Calculated properties

## Al2O3 (amorphous, 7.2 surface OH per nm²), C atom (in C12H33N4Zr; bonded to 3 H and C; C-C 1.51 Å) of reacted Zr(NEtMe)4 (turned into C12H33N4Zr (with H from the slab, on O)), coverage 0.45 per nm²
r²SCAN on r²SCAN+rVV10 geometries results
remark: one small patch, and a learned potential made the glass; the surface is metastable, as it has a lower form; other products may be lower
ground-state q_Bader(C): -0.02 e
q_Bader(C) with the core hole (hole charge included): -1.13 e
ΔN_Bader of the adsorbate (core-hole state minus ground state, overestimates charge transfer): 0.07

## interstitial O2 molecule in a-InGaZnO of composition In:Ga:Zn = 1:4:1, at a site beside a void where it rests at charge 0 as a triplet O2 molecule, with O bonded to no metal, and O bonded to In at 2.50 Å
HISS results
remark: a learned potential made the glass; not checked against measurements, and a related check on crystals missed; one site in one model
transition level ε(0/2-) measured down from the CBM: 1.40 eV
transition level ε(0/-) measured down from the CBM: 1.45 eV
transition level ε(-/2-) measured down from the CBM: 1.35 eV

## polar orthorhombic (Pca21) HfO2 with Sr on 3.12% of the cation sites and Ta on 6.25% of the cation sites, stress-free, one quasi-random Hf29Ta2SrO64 cell, uniform polarization reversal with the polar and spacer layers swapping roles
r²SCAN+rVV10 results
remark: this method missed its lab check; another path to the same state is lower; real films switch at far lower fields
theoretical intrinsic coercivity from the steepest slope of the polarization-reversal path, forward: 14.8 MV/cm
Ec,int from the path's maximum slope, backward direction: 13.4 MV/cm

## hydroxylated α-cristobalite SiO2(101) (4.9 OH/nm², single silanols), etch step (*CH2)Si(CH3)3 + H2O(g) → *CH3 + Si(CH3)3(OH)(g) (H2O breaking the last Si-C back bond), 1.63 nm² cell
r²SCAN+rVV10 results
Si-O distance at the transition state (a bond that the reaction forms): 2.52 Å
C-H distance at the transition state (a bond that the reaction forms): 1.18 Å
scissile O–H bond length in the transition structure: 1.62 Å
scissile Si–C bond length in the transition structure: 2.33 Å
lower bound on the imaginary frequency of the transition state: 223 cm-1

## gallium zinc oxide (amorphous, 2 Ga per 1 Zn), Ga atom (bonded to 5 O at 1.87 to 2.08 Å), defect-free, quenched sample 5
HSE06 on r²SCAN geometries results
remark: such values missed their lab check; a learned potential made the glass
⁷¹Ga quadrupolar coupling constant C_Q: -20.3 MHz

## ordered Hf0.5Zr0.5O2 (space group Pc), H_i–Al_Zr center, polar orthorhombic phase, Hf and Zr in alternate (001) planes, charge -1, spin 1/2, about C1 symmetry, nucleus: Zr with 7 O at 2.09 to 2.48 Å, with the most spin
r²SCAN on HSE06 geometries results
remark: hardly checked against measurements for such a metal; this charge is never the stable one; the orbital term is left out, and may be large; the isotropic part lacks core polarization; in a test radical the isotropic part was over 25% off the all-electron value
⁹¹Zr anisotropic hyperfine coupling constant b (A∥ = a + 2b): -10.8 MHz

## an extra Ge atom in amorphous SiOCN with 11% H, charge 0, mean over cells
DFT (r2SCAN) results
remark: the glass is a bond-switching model
Bader charge of Ge at the transition state of migration: 0.61 e
N↑ − N↓ at the saddle point of migration: 0.0 μB
NN distance of Ge (migration transition state, TS): 1.89 Å
E_strain of the glass (transition state of migration): 3.63 eV

## Fe monomer on Pt(111)
r²SCAN+rVV10 results
remark: this method missed its lab check on metal adatoms; the program warned about an electronic state
adsorption energy relative to the free atom (negative = bound): -4.682 eV

## Ta5N6 (space group P63/mcm), interstitial Bi diffusion
DFT (r2SCAN) results
remark: not checked against measurements; the ideal crystal is unstable in this method; a lower path may be missing; may be a little too low, as the path may rely on the cell's periodic images
in-plane migration barrier, (001) plane: 3.34 eV
upper limit on the migration energy for diffusion in all three dimensions: 7.04 eV
highest saddle-point energy along the Bi diffusion path relative to bulk Bi: 11.41 eV
interstitial migration energy Em along a path that never takes a substitutional site: 13.02 eV

## free-standing La2O3 (0001) thin film of 6 cation layers (hexagonal, P-3m1), indexed on a 3.9 × 3.9 × 6.1 Å cell, 2×2 cell, bare, doped with 2 Sr for La and 1 O vacancy per 53 Å² cell, dopants in the outermost cation layer
LDA on r²SCAN+rVV10 geometries results
remark: the same calculation in r2SCAN+rVV10 missed its lab check
segregation energy relative to the film centre, negative if favourable: -0.283 eV per Sr

## Ir(C2H4)2(acac) adsorbate on Ir(211) in the presence of 5.5 pre-adsorbed H atoms per nm², 1.82 nm² cell, acac: acetylacetonate
optB88-vdW//rev-vdW-DF2 results
remark: the same calculation in rev-vdW-DF2 missed its lab check on clean surfaces
adsorption energy (negative values indicate binding): -1.98 eV

## model 3 of an O vacancy near the interface of SiO2 on polar 4H-SiC faces, 3.1 Å into the amorphous SiO2 from interface 2, the C face, (000-1), of 4H-SiC against SiO2, at a site bonded to 2 Si
HISS results
remark: one site in one model; shallow levels aren't counted
most stable charge state from the VBM to the CBM of 4H-SiC: 0.00 e